First-principles data

[DFT-HSE06] CdNb2O6 (C2/m, monoclinic): ρ = 5.442 g cm⁻³, average nearest-neighbor distance = 1.894 Å, unit-cell edge length a = 9.967 Å, cell parameter along the b axis = 3.784 Å, lattice constant c = 7.057 Å, angle β between the conventional lattice vectors a and c = 115.3 deg; vs measured: CdNb2O6 (Pbcn): density = 5.93 g/cm³ (single crystal, 290 K)
[DFT (LDA)] Tl3NbO4 (Imm2): average volume per atom = 19.3 A^3/atom
[vdW-DF-cx] TaNb2Pt3 (P4/mmm): density of states within about 0.2 eV of the Fermi energy = 0.616 states/eV per atom
[DFT-HSE06] Sc3C2 (R-3c): calculated E_gap = 0.00 eV